Computed values

[HSE] C replacing Hf near the interface of an amorphous HfO2 layer on amorphous SiO2, 0.1 Å from interface 2 in a-SiO2, coordinated by 7 O (remark: one site in one model; includes a wider rearrangement of the stack; involves a charge at which the stack's own anions bond to each other; not converged with the cell's size; its depth differs with its charge; this method missed its lab check): transition level above valence band of amorphous HfO2 (+2/0) = 1.10 eV, transition level below conduction band of amorphous HfO2 (+2/0) = 4.45 eV, transition level above valence band of amorphous SiO2 (+2/0) = 1.57 eV, transition level below conduction band of amorphous SiO2 (+2/0) = 5.90 eV